Computed values

According to CCSD(T)//ωB97X-D3(BJ), WBr2F3 + HF → WBrF4 + HBr (gas-phase protonolysis) (remark: the same calculation in ωB97M-V missed its lab check on activation energies; the saddle lies below the separated products; strong spin-orbit coupling is left out; its basis overbinds saddles with such heavy atoms, so the barrier is probably too low) has an activation enthalpy at 298 K relative to the separated reactants on the doublet surface of -12.5 kJ/mol.

According to r2SCAN with half a core hole, an O atom (neighbours Ga at 1.84 Å (which has 4 O), In at 2.10 Å (6 O), In at 2.17 Å (5 O)) in amorphous In-Ga oxide (In:Ga = 1:5) (defect-free, quenched sample 5, 1 eV broadening, energy scale calibrated to ZnO's measured peak) (remark: such values missed their lab check; a learned potential made the glass) has a leading-edge position of the O K-edge XAS at σ_abs = 0.25 Mb of 531.68 eV, an absorption-weighted mean photon energy ⟨E⟩ at the O K edge from 528 to 548 eV of 538.87 eV, an O K-edge NEXAFS peak position (1st of 4) of 533.3 eV, a position of the 2nd of 4 oxygen K-edge absorption peaks of 535.4 eV, an O K-edge absorption peak energy (3rd of 4 peaks) of 539.1 eV and an O K-edge XAS peak position (4th of 4 peaks) of 543.8 eV.

According to TASK, Si on As's site with added H near the interface of Al2O3 on As-terminated In0.5Ga0.5As(001) (3.8 Å into the In0.5Ga0.5As from interface 1, the upper As-terminated (001) face of In0.5Ga0.5As against Al2O3) (remark: one site in one model; shallow levels aren't counted) has a stable charge state across the In0.5Ga0.5As band gap of 0.00 e.

At the transition-state theory on HSE06-D3(BJ)//r2SCAN+rVV10 with a ωB97M-V cluster correction level, the reaction Ge-O-H* + LaCp3 → Ge-O-La(C5H5)2* + CpH (next cycle's ligand exchange; following O-H* + GeCl4 → O-GeCl3* + HCl and then O-GeCl3* + H2O → O-GeCl2(OH)* + HCl and then O-GeCl2(OH)* + H2O → O-GeCl(OH)2* + HCl and then O-GeCl(OH)2* + H2O → O-Ge(OH)3* + HCl; the grafted Ge is bonded to one O of the surface) on α-cristobalite SiO2(101) surface with 4.9 single silanol groups/nm² (cell area 1.63 nm²) (remark: r2SCAN+rVV10 missed its lab check on barriers; the products lie above the transition state) shows a log10(k_f/s⁻¹) at 100 °C starting from the adsorbed pre-reaction complex of 3.3, a log10(k_f/s⁻¹) at 200 °C starting from the adsorbed pre-reaction complex of 5.4, a log10(k_f/s⁻¹) at 300 °C starting from the adsorbed pre-reaction complex of 6.7 and a log10(k_f/s⁻¹) at 400 °C starting from the adsorbed pre-reaction complex of 7.7.

According to rev-vdW-DF2, the band of the antisymmetric N-C stretch of CH3 bonded to N (mixed with the skeletal bend at Ga bonded to N and three O; one mode per cell) at the reacting site after the step SiMe3(NMe2) → SiMe3* + NMe2* on bare (010) facet of β-phase Ga2O3 (1.4 nm² surface cell) (remark: such values missed their lab check in r2SCAN+rVV10; the product may have lower forms) has a harmonic vibrational frequency of 1005 cm⁻¹.

According to RPBE at r2SCAN's lattice, Sc on Hf's site next to interstitial H in HfO2 (Pca21) (charge -2, C1 symmetry, local vibrational mode: the 2nd highest of 3) has a harmonic frequency of 1347 cm⁻¹.

At the PBEsol on HSE06 geometries level, Al on Ti's site next to Y on Ti's site in anatase TiO2 (I41/amd) (charge -1, spin 1/2, about Cs symmetry, nucleus: O with 3 Ti at 1.92 to 2.00 Å, 2.69 Å from the atom with the most spin, mean of 2 alike) (remark: this charge is never the stable one) shows a ¹⁷O Fermi contact term of -7.28 MHz, a ¹⁷O anisotropic HFCC A_aniso (A∥ = A_iso + 2A_aniso) of -9.16 MHz and a spin density integrated over the atom's Voronoi cell of 0.057 electrons.

At the r2SCAN meta-GGA level, an O atom (bonded to 2 Ga and 1 Zn; 3.76 Å from the defect) at interstitial H (charge +1; as a hydroxyl; nearest metals Ga at 2.4 Å, Ga at 2.4 Å, Ga at 2.8 Å, Zn at 2.9 Å and Ga at 3.0 Å) in amorphous gallium-zinc oxide (5:1 Ga:Zn) (remark: not checked against measurements; a learned potential made the glass; without the cell's charged background, about 0.2 eV higher per unit of positive charge; with the core hole its sign may differ) shows an O 1s binding energy shift in the initial-state approximation, relative to the O mean in the pristine film of 0.28 eV and an initial-state O 1s core-level binding energy shift relative to the same atom in the defect-free structure of -0.02 eV.

According to rev-vdW-DF2, RuCp2 adsorbed on bare tetragonal W2N(001), of the β-Mo2N type (not dissociated, surface concentration 0.68E14 cm-2) (remark: the same calculation in r2SCAN+rVV10 missed its lab check; partly dissociated, with a bond stretched by over 18%; the surface is metastable, as it has a lower form) has an adsorbate binding energy E_b (more negative = stronger binding) of -3.57 eV.

At the LC-ωPBE-D3(BJ)/SMD//B3LYP-D4 level, aqueous-phase oxidative attack of H2O2 on the Ge–Ge bond of a GeH2(GeH3)-GeH3 cluster representing germanium (no further explicit waters, etchant at 1 mol/L, one-step oxidation) (remark: this method missed its lab check) shows a free energy of the pre-reaction complex with respect to the isolated reactants at 25 °C of 23.1 kJ/mol and a G_rel of the product complex (25 °C, reference: infinitely separated reactants) of -331.0 kJ/mol.

According to HSE06-D3(BJ)//r2SCAN+rVV10, the etch step *SH + *SH → *S + H2S(g) (H2S forming from SH and a neighbouring SH; once the site has reacted with 2 HF) on zb-ZnS(110), bare (1.22 nm² supercell) (remark: not checked against measurements; the initial surface has a lower form; the initial surface may have a lower form) has an E_rxn to the isolated products of 0.14 eV and a reaction energy with the adsorbed products as the final state of -0.66 eV.

At the r2SCAN+rVV10 level, polar o-HfO2 with 6.25% of the cations replaced by Er and 1.56% of the O sites left vacant as compensation (Hf30Er2O63 SQS supercell, one configuration, matched to the polar phase's (111) plane at 0% biaxial strain, own lowest-energy orientation) shows a Bader charge of Er (average) of 2.20 e, a Bader charge of Hf (average) of 2.73 e and a Bader charge of O (average) of -1.37 e.

At the LAK on r2SCAN geometries level, an O atom (bonded to 4 Zn; 3.08 Å from the defect) at interstitial H (charge -1; as H on metal; nearest metals Zn at 1.6 Å, Zn at 1.7 Å, Zn at 2.4 Å, Zn at 2.4 Å and Zn at 3.0 Å) in amorphous Ga-Zn oxide (Ga:Zn = 1:5) (remark: such values missed their lab check; a learned potential made the glass; usually not the lowest form at this charge; the sign means little, as η is near 1) shows a ¹⁷O quadrupolar coupling constant C_Q of 2.22 MHz.

According to RPBE on rescaled r2SCAN geometries, a free-standing 3.09 nm thick (100) film of OsSi (osmium monosilicide) (Pm-3m, No. 221) (21-layer slab, Si-terminated on both sides) (remark: not checked against measurements) has an E − E_bulk per atom (0 K, μ of excess atoms set to that of diamond-cubic Si) of 0.100 eV/atom and a surface energy per nominal area at 0 K (excess atoms referenced to diamond-cubic Si) of 1.91 J/m2.

According to HSE06 at r2SCAN's lattice, a Si antisite on the C site next to Cl on the C site (SiC–ClC) in 4H-carborundum (4H polytype, charge +2, Cs symmetry, local vibrational mode: the 2nd highest of 2, in a phonon gap) (remark: its lab check passed, but had no case like this) has a harmonic frequency of 686 cm⁻¹.

At the r2SCAN meta-GGA level, C on Ga's site with added H near the interface of SiO2 on the polar faces of GaN (3.7 Å inside GaN from interface 1, SiO2/GaN on the (0001) Ga face) (remark: one site in one model; the passivant doesn't stay bonded at the defect; not checked against measurements) shows a H dissociation energy to an interstitial site 4.8 Å into GaN, E_F at E_V of GaN (positive if bound) of 1.75 eV and a binding energy of H (positive for bound) referenced to the H interstitial 4.8 Å deep in GaN, E_F at midgap of GaN of 1.75 eV.

According to GGA-PBEsol, the band of the antisymmetric Hf-N stretch of NH2 bonded to Hf (2 modes per cell) at the reacting site before the step N-H* + N-Hf(NH2)3* → (N)2Hf(NH2)2* + NH3 (earlier: HfCl4 binds at N-H and loses Cl as HCl, then NH3 replaces the grafted group's Cl with NH2, releasing HCl (three times)) on AlN(10-10), with one NH2 on each top Al and one H on each top N (0.9 nm² cell) (remark: another conformer than in r2SCAN+rVV10; less sure, as it couples to atoms that were held) has an intensity-weighted band centre (harmonic) of 542 cm⁻¹.

According to binary-encounter-Bethe (BEB) theory on G0W0 levels//ωB97X-D3(BJ), gaseous GaH2Me (name: dihydrido(methyl)gallium) (remark: not checked against measurements) has an electron kinetic energy at the ionisation cross-section peak (E_peak) of 72 eV.

At the ωB97M-V//ωB97X-D3(BJ) level, the vapor-phase ligand metathesis of SiH2ClCH3 with AlH3 giving SiH3Cl and AlH2(CH3) shows an Eckart tunnelling factor κ at 100 °C for the highest TS of 1, an Eckart tunnelling factor κ at 200 °C for the highest TS of 1, an Eckart tunnelling factor κ at 300 °C for the highest TS of 1 and an Eckart tunnelling factor κ at 400 °C for the highest TS of 1.

According to GGA-PBEsol, the band of the antisymmetric Ga-N stretch of N bonded to three Ga and Mo (mixed with the Ga-N stretch of N bonded to three Ga and Mo; the 2nd highest in wavenumber of 3 such; one mode per cell) at the reacting site after the step MoO2Cl2 → MoO2Cl* + Cl* on bare GaN(10-10) (1.0 nm² surface cell) (remark: the product may have lower forms) has a harmonic vibrational frequency of 524 cm⁻¹.

At the CCSD(T)//ωB97X-D3(BJ) level, the oxidative addition IrH(CO)3(g) + SiH2Cl2(g) → IrH(SiH2Cl)Cl(CO)3(g) (remark: the same calculation in ωB97M-V missed its lab check on activation energies; its basis overbinds saddles with such heavy atoms, so the barrier is probably too low) shows an enthalpy of activation at 298 K (singlet pathway, from separated reactants) of 55.8 kJ/mol.

According to LAK on r2SCAN geometries, a Ga atom (bonded to 4 O; 3.78 Å from the defect) at an O vacancy holding one H (charge +1; as H on metal; the missing O was bonded to 1 Ga and 3 Zn; nearest metals Ga at 1.8 Å, Zn at 2.3 Å, Zn at 2.4 Å, Zn at 2.5 Å and Zn at 3.6 Å) in amorphous Ga-Zn oxide (Ga:Zn = 1:2) (remark: such values missed their lab check; a learned potential made the glass) has a gallium-71 quadrupolar coupling C_Q of -17.0 MHz.

At the RPBE+D4 level, titanium substituting for aluminum at the coincidence interface of NiAl(110) with two graphene layers (solute density one per 1.04 nm², 9:20 coincidence cell, 30° rotation, graphene strained by 0.8% and -1.2%) (remark: the same calculation in r2SCAN missed its lab check; an idealized interface, with no sites tried inside the graphene) shows a Rice-Wang ΔW_sep per solute, solute retained on the cleaved NiAl surface (< 0 embrittling) of 0.02 eV.

At the harmonic transition-state theory on RPBE//rev-vdW-DF2 level, surface decomposition of Al(CH3)2Cl* to Al(CH3)2* + Cl* on the Al termination of NiAl(100) (remark: it probably has a faster way to split) shows a log₁₀ of the forward rate constant k_f (s⁻¹) at 200 °C of 11.4, a log₁₀ of the forward rate constant k_f (s⁻¹) at 300 °C of 11.6, a log₁₀ of the forward rate constant k_f (s⁻¹) at 400 °C of 11.8, a log10 of the reverse rate coefficient in s⁻¹ per surface site at 300 °C, for unit coverages of the reacting species of 8.9 and a log10 of the reactive sticking coefficient at 300 °C of 0.0.